Calculated properties

1. orthorhombic AlPt2 (space group Pnma, No. 62): hybrid DFT (HSE06) computed band-gap energy 0.00 eV
2. orthorhombic Co3MoW2 (space group Pmm2, No. 25), +2.4% biaxial strain in the (010) plane, other dimensions held: hybrid DFT (HSE06) computed band-gap energy 0.00 eV
3. triclinic C10H10Cl2CdN6O2 (space group P-1, No. 2): DD-r2SCANH computed band-gap energy 5.48 eV
4. monoclinic ordered Sn2.5Ge0.5Pb2 (space group Cm, No. 8): optPBE-vdW computed band-gap energy 0.00 eV
5. SrTaNO2 (space group Ima2), -1.5% biaxial strain in the (001) plane: CAM-B3LYP computed band-gap energy 4.54 eV [lab value: unstrained SrTaNO2 (I4/mcm): band gap 2.1 eV]
6. orthorhombic Ga2Pd5Sr (space group Immm, No. 71): DFT (PBEsol) computed band-gap energy 0.00 eV
7. tetragonal ZnCu2GeTe4 (space group I-42m, No. 121), +3.38% shear strain between [001] and [100]: SOGGA computed band-gap energy 0.00 eV
8. cubic Pt7Rh (space group Fm-3m, No. 225), on the lattice of RhLi7: PBEsol+DMFT computed band-gap energy 0.00 eV
9. tetragonal Al3AuPr (space group I4mm, No. 107): TM computed band-gap energy 0.00 eV
10. orthorhombic BiScO4 (space group Cmmm, No. 65): hybrid DFT (HSE06) (remark: doubtful: two programs disagree under PBEsol) computed band-gap energy 1.88 eV
11. 1T-silicon ditelluride, +1.2% uniaxial strain along [1-100]: HISS computed band-gap energy 0.00 eV
12. orthorhombic potassium peroxide (space group Cmce, No. 64), -1.5% uniaxial strain along [100]: DFT (LDA) computed band-gap energy 2.59 eV
13. Ti2PtCuAl2 (space group P-6m2), -2.4% uniaxial strain along [1-100], other dimensions held: hybrid DFT (HSE06) computed band-gap energy 0.00 eV
14. rhombohedral Zr2SnSrO6 (space group R3, No. 146): GW (G0W0@HSE06) computed band-gap energy 4.68 eV
15. AuCl3 (space group P21/c): B1WC computed band-gap energy 2.34 eV
16. rhombohedral CuNiH6 (space group R-3, No. 148): hybrid DFT (HSE06) computed band-gap energy 0.00 eV